Calculated properties

- Au₅Pb (space group P6̄2m): r2SCAN+rVV10 enthalpy of formation 0.02 eV per atom
- TaNi2Te2 (space group Pnma): r2SCAN+rVV10 layer exfoliation energy 23.1 meV/Å^2